First-principles data

Within DFT-r2SCAN, Cs2SiCl2F4 in I4/mmm ((110) biaxial strain, ε = -1%) is found to have a hole eff. mass (directional harmonic avg.) of 2.194 m_0, a strain energy per atom of 0.603 meV atom⁻¹ and an average of the two in-plane principal stresses (tension taken as positive) of -0.229 GPa.
Within DFT-PBE, PtPdNi2Si4 in Pm (+2.25% uniaxial strain along [010], other dimensions held) is found to have a mean density of states in a window of roughly ±0.2 eV centred on EF of 0.242 states/eV per atom.
Ge8S2Se5Te in Pm was studied in HSE06@PBE, where its calculated band gap Eg equals 1.03 eV.
Within DFT-PBE, Ag3Cu3Sn2 in Pm is found to have a mean density of states in a window of roughly ±0.2 eV centred on EF of 0.259 states/eV per atom.
AgNi2Sn in Fm-3m was studied in LDA (VWN), where its mean density of states in a window of roughly ±0.2 eV centred on EF equals 0.540 states/eV per atom and its average vF equals 6.428 10⁵ m/s.
Within LDA (VWN), Ga3Al in P-6m2 (remark: doubtful) is found to have a mean density of states in a window of roughly ±0.2 eV centred on EF of 0.410 states/eV per atom and an average vF of 12.81 10⁵ m/s.
A freestanding sheet of ZrSnS4 was studied in DFT-PBE, where its conduction band minimum below the vacuum level equals 6.27 eV.
Within SevenNet-0 (machine-learned potential), InAlN2 in P3m1 ((0001) biaxial strain, ε = +1%) is found to have a strain energy per atom of 2.648 meV atom⁻¹ and an average of the two in-plane principal stresses (tension taken as positive) of 3.138 GPa.
Pb2BiNbO6 in P4/mmm was studied in vdW-DF-C09, where its mean density of states in a window of roughly ±0.2 eV centred on EF equals 0.180 states/eV per atom.
GeTe2O6 in P21/c was studied in HSE06@PBE, where its calculated minimum direct energy gap equals 5.560 eV.
SrPbTiSnO6 in Pmm2 ((001) biaxial strain, ε = -1.5%) was studied in MACE-MPA-0 (machine-learned potential), where its mean atomic volume equals 13.3 Å^3/atom.
AlGaN2 in P3m1 (-1.5% uniaxial strain along [1-100]) was studied in SevenNet-0 (machine-learned potential), where its mean atomic volume equals 11.1 Å^3/atom.